Within r²SCAN, A15 V3Si (Pm-3n) (+1% biaxial strain in the (001) plane) is found to have an energy relative to the unstrained structure of 0.682 meV/atom and a direction-averaged in-plane stress σ_ip (positive for tension) of 2.034 GPa. ordered Sn0.125Si0.875C (Cm, no. 8) was studied in GFN1-xTB (tight binding), where its cell volume per atom equals 12 Å3/atom. Within EAM (force field), Ni3Fe5 (Cmmm, no. 65) (remark: doubtful: it relaxed to a cell whose proportions differ from the given one's by over 8%) is found to have a bulk modulus B of 151 GPa. A sheet of NbMoSe3Te was studied in optB88-vdW, where its DOS within ~0.2 eV of E_F equals 0.683 states/eV per atom.